Calculations on F on C's site next to Si on C's site in 4H-SiC (space group P63mc) (4H polytype, charge 0, spin 1/2, on the quasi-cubic site of C and the quasi-cubic site of C, about C1 symmetry, nucleus: F with 1 Si at 1.62 Å, part of the defect, 2.19 Å from the atom with the most spin) with r²SCAN on HSE06 geometries (remark: in a test radical the isotropic part was over 25% off the all-electron value) yield an isotropic ¹⁹F hyperfine coupling a of 581 MHz and an axial ¹⁹F hyperfine coupling b (A∥ = a + 2b) of 49.3 MHz.
With hybrid DFT (HSE06), we obtain for F on O's site next to Ti on Mg's site in MgO (space group Fm-3m) (charge 0, spin 3/2, about Cs symmetry, nucleus: F with 3 Mg at 2.00 to 2.04 Å and 1 Ti at 2.28 Å, part of the defect, 2.28 Å from the atom with the most spin) (remark: in a test radical the isotropic part was over 25% off the all-electron value) an isotropic ¹⁹F hyperfine coupling a of 207 MHz and an axial ¹⁹F hyperfine coupling b (A∥ = a + 2b) of -12.6 MHz.
With DD-PBE0 on HSE06 geometries, we obtain for Ca_{Ga}-Fᵢ in GaN (charge -1, spin 1/2, about C1 symmetry, nucleus: F with 3 Ga at 2.00 to 2.19 Å, 1 Ca at 2.19 Å and 1 N at 2.25 Å, part of the defect, 2.25 Å from the atom with the most spin) an isotropic ¹⁹F hyperfine coupling a of 69.9 MHz, an axial ¹⁹F hyperfine coupling b (A∥ = a + 2b) of 80.5 MHz and a net spin on the atom (in its Voronoi cell) of 0.039 electrons.